DFT results

| Crystal | Space group | System | experiment | Functional | Result |
|---|---|---|---|---|---|
| hercynite (ferrous aluminate) | - | - | formation enthalpy = -470 kcal/mol (298 K) | GGA-PBEsol | E_f -2.4 eV per atom |
| Bi2Mo3O12 (dibismuth trimolybdenum dodecaoxide) | P21/c | using the r2SCAN-rVV10 relaxed structure | - | r²SCAN | electronic part of the relative permittivity (ε_el) 5.25 |